Sr2RuAgN [#123] / HSE03 / DOS near EF (about ±0.2 eV) 0.325 states/eV per atom
Mo2Ag2Cu [#107], +1.6% uniaxial deformation along [001] / HISS / DOS near EF (about ±0.2 eV) 0.585 states/eV per atom / E(ε) − E(0) 1.782 meV per atom / uniaxial stress (+ tensile, − compressive) 1.752 GPa